compound	system	method	remark	NQCC C_Q for Ga-71 [MHz]	electric field gradient asymmetry parameter
melt-quenched amorphous InGaZnO₄ (quench rate 270 K/ps)	Ga atom (neighbours O at 1.85, 1.86, 1.86 and 1.89 Å; nearest metal In at 2.98 Å; 3.29 Å from the defect) at an O vacancy (charge +2; the missing O was bonded to 3 In and 1 Zn; nearest metals In at 1.8 Å, Zn at 2.2 Å, In at 2.4 Å, In at 2.6 Å and Zn at 3.3 Å)	HSE06 on r²SCAN geometries	such values missed their lab check; a learned potential made the glass; includes a lasting rearrangement of the glass	24.3	0.68